DFT results

## ZrN (space group Fm-3m), dissolved Cd, rich limits set by the pure elements or spontaneous vacancies, ignoring other compounds
optB86b-vdW on r²SCAN geometries results
remark: the same calculation in r2SCAN missed its lab check
equilibrium activation energy of diffusion by Zr vacancies, from its most stable site (Zr-rich): 6.80 eV
equilibrium activation energy of diffusion by N vacancies, from its most stable site (Zr-rich): 4.83 eV
equilibrium activation energy of diffusion by Zr vacancies, from its most stable site (N-rich): 3.98 eV
equilibrium activation energy of diffusion by N vacancies, from its most stable site (N-rich): 13.29 eV

## ZrB2 (space group P6/mmm, #191), Ag solute, Δμ_i ≤ 0 and vacancy E_f ≥ 0 as the only bounds on the rich limits, no limits from other compounds
r2SCAN results
remark: this method missed its lab check; may not be converged with the cell's size; this route is in doubt
equilibrium activation energy of diffusion by Zr vacancies, from its most stable site (Zr-rich): 11.85 eV
equilibrium activation energy of diffusion by Zr vacancies, from its most stable site (B-rich): 6.65 eV